{"compound": "amorphous multicomponent oxide with In, Ga and Zn cations in a mole ratio of 2:3:1", "system": "O atom (bonded to 1 In and 2 Ga at 1.82 to 2.25 Å), pristine, quenched model 2", "method": "r2SCAN with semicore states", "remark": "such values missed their lab check; a learned potential made the glass", "¹⁷O quadrupolar coupling constant C_Q [MHz]": 6.30}
{"compound": "amorphous In-Zn mixed oxide with a molar In-to-Zn ratio of 2:1", "system": "O atom (bonded to 2 In and 1 Zn; 2.90 Å from the defect) at an O vacancy (charge 0; the missing O was bonded to 3 In and 1 Zn; nearest metals In at 1.7 Å, Zn at 1.8 Å, In at 2.2 Å, In at 3.0 Å and In at 3.3 Å)", "method": "LAK on r2SCAN geometries", "remark": "such values missed their lab check; a learned potential made the glass; it may ionize in a larger cell", "¹⁷O quadrupolar coupling constant C_Q [MHz]": 4.69}